Simulation summary

Compound	Space group	System	Functional	Remark	Result
Mo₂C	Pbcn	Si interstitial migration, lattice constants a < c < b	r²SCAN	-	Bader charge on Si at the saddle point 0.83 e; local magnetic moment on Si in the transition state 0 Bohr magnetons; transition-state relaxation volume 14.6 Å3; minimum Si-Mo distance at the transition state 2.18 Å; minimum Si-C distance at the transition state 2.21 Å
clean (1̄11)-oriented monoclinic HfO₂ surface	-	Si atom (bonded to 3 H and Si) of intact adsorbed Si2H6, coverage 0.76 × 10¹⁴ cm⁻²	r2SCAN on r2SCAN+rVV10 geometries	at best metastable, as a reacted form is lower	ground-state partial charge on Si from Bader analysis 1.60 e; Bader charge of Si with the core hole (hole charge included) 0.92 e; core-hole-induced increase in the adsorbate's Bader electron count (overestimates CT) 0.22
hafnon (HfSiO₄)	-	H interstitial defect complexed with a vacancy on the O sublattice (Hᵢ–V(O)), charge state -3	r²SCAN	-	Si Bader charge (one atom, 1.4 Å from the defect center) 1.68 e; Hf Bader charge (one atom, 1.6 Å from the defect center) 1.95 e; Hf Bader charge (one atom, 2.1 Å from the defect center) 2.35 e; O Bader charge (one atom, 2.3 Å from the defect center) -1.45 e; O Bader charge (one atom, 2.5 Å from the defect center) -1.51 e; net Bader charge of one oxygen atom located 2.6 Å from the center of the defect, for the lower-valued of 2 kinds of site there -1.48 e
W₂N	I4₁/amd	Si interstitial defect (Siᵢ)	r²SCAN	-	partial charge on silicon from Bader analysis -0.08 e; Si magnetic moment 0 Bohr magnetons; defect relaxation volume 22.0 Å3; minimum Si-W distance 2.23 Å; minimum Si-N distance 2.83 Å
bare β-Si3N4(0001)	-	surface Si atom (bonded to 3 N, and to C of the adsorbate; 0.2 Å below the adsorbate-free surface's top heavy atom; one of 3 alike) beside reacted AlEt3 (split into Al (on N) and 3 × C2H5 (on Si)), coverage 0.67 per nm²	r2SCAN on r2SCAN+rVV10 geometries	the surface is metastable, as it has a lower form; other products may be lower	ground-state partial charge on Si from Bader analysis 2.96 e; Bader charge of Si with the core hole (hole charge included) 2.52 e; difference between the highest and lowest initial-state Si 2p3/2 shifts of like atoms 0.10 eV
clean (001)-oriented C54 TiSi₂ surface	-	surface Si atom (bonded to 2 Si and 2 Ti, and to C of the adsorbate; level with the adsorbate-free surface's top heavy atom; one of 2 alike) beside reacted CF (split into C (on Si and Ti) and F (on Ti)), coverage 0.64 × 10¹⁴ cm⁻²	r2SCAN on r2SCAN+rVV10 geometries	the thin slab distorts; the surface is metastable, as it has a lower form; other products may be lower	ground-state partial charge on Si from Bader analysis 0.57 e; Bader charge of Si with the core hole (hole charge included) -0.18 e
pristine α-Al₂O₃(0001)	-	Si atom (in C2H6ClSi; bonded to 2 C and Cl, and to O of the surface) of reacted SiMe2Cl2 (split into C2H6ClSi (on O) and Cl (on Al)), coverage 0.73 × 10¹⁴ cm⁻²	r2SCAN on r2SCAN+rVV10 geometries	other products may be lower	ground-state partial charge on Si from Bader analysis 2.90 e; Bader charge of Si with the core hole (hole charge included) 2.24 e; core-hole-induced increase in the adsorbate's Bader electron count (overestimates CT) 0.26
fully H-terminated diamond(111), one H per top-layer C	-	Si atom (in C3H9Si; bonded to 3 C, and to C of the surface) of the adsorbed product of the step C-H* + SiMe3(NMe2) → C-SiMe3* + HNMe2, coverage 1.14 × 10¹⁴ cm⁻²	r2SCAN on r2SCAN+rVV10 geometries	the product may have lower forms	ground-state partial charge on Si from Bader analysis 2.63 e; Bader charge of Si with the core hole (hole charge included) 1.39 e; core-hole-induced increase in the adsorbate's Bader electron count (overestimates CT) 0.77
bare (110) surface of rutile TiO₂	-	Si atom (in Cl3Si; bonded to 3 Cl, and to O of the surface) of the adsorbed product of the step Si2Cl6 → SiCl3* + SiCl3* (SiCl3 = trichlorosilyl), coverage 0.87 × 10¹⁴ cm⁻²	r2SCAN on r2SCAN+rVV10 geometries	the product may have lower forms	ground-state partial charge on Si from Bader analysis 2.98 e; Bader charge of Si with the core hole (hole charge included) 2.61 e; core-hole-induced increase in the adsorbate's Bader electron count (overestimates CT) 0.32
NH₂-functionalized α-cristobalite SiO₂(101) (4.9 groups/nm²)	-	Si atom (in Cl5Si2; bonded to 2 Cl and Si, and to N of the surface) of the adsorbed product of the step N-H* + Si2Cl6 → N-Si(SiCl3)Cl2* + HCl (SiCl3 = trichlorosilyl), coverage 0.61 × 10¹⁴ cm⁻²	r2SCAN on r2SCAN+rVV10 geometries	one of several forms of this termination; the surface is metastable, as it has a lower form; the product may have lower forms	ground-state partial charge on Si from Bader analysis 2.40 e; Bader charge of Si with the core hole (hole charge included) 1.62 e; core-hole-induced increase in the adsorbate's Bader electron count (overestimates CT) 0.32
H-terminated Si(100)-(2×1) (one H per dimer atom)	-	surface Si atom (bonded to 3 Si, and to Mn of the adsorbate; 0.1 Å above the adsorbate-free surface's top heavy atom) beside the adsorbed product of the step Si-H* + Mn(EtCp)2 → Si-Mn(EtCp)* + EtCpH, coverage 0.85 × 10¹⁴ cm⁻²	r2SCAN on r2SCAN+rVV10 geometries	the product may have lower forms	ground-state partial charge on Si from Bader analysis -0.16 e; Bader charge of Si with the core hole (hole charge included) -1.36 e
H-terminated Si₀.₅Ge₀.₅(100)-(2×1) (one H per dimer atom)	-	surface Si atom (bonded to 3 Ge, and to W of the adsorbate; 0.1 Å below the adsorbate-free surface's top heavy atom) beside the adsorbed product of the step Si-H* + WF6 → Si-WF5* + HF, coverage 0.82 × 10¹⁴ cm⁻²	r2SCAN on r2SCAN+rVV10 geometries	one random arrangement of the alloy; the product may have lower forms	ground-state partial charge on Si from Bader analysis 0.38 e